formula; space group; system; theory; result
YCuGa3; I4mm; partner: Al(001); r²SCAN+rVV10; work of adhesion to Al(001) (r2SCAN+rVV10) 2.30 J/m2
La2H4Br; R-3m; partner: Al(001); r²SCAN+rVV10; "work of adhesion to Al(001) (r2SCAN+rVV10) 1.47 J/m2; r2SCAN+rVV10 wetting ratio with Al(001) 0.60"
Ta2SiC; P63/mmc; -; r²SCAN+rVV10; "work of adhesion to Al(001) (r2SCAN+rVV10) 1.88 J/m2; Al(001) interface energy σ_int from r2SCAN+rVV10 1.72 J/m2; r2SCAN+rVV10 wetting ratio with Al(001) 0.77"
ZrMoAl6; P4/mmm; partner: Al(001); r²SCAN+rVV10; "work of adhesion to Al(001) (r2SCAN+rVV10) 3.18 J/m2; r2SCAN+rVV10 wetting ratio with Al(001) 1.30"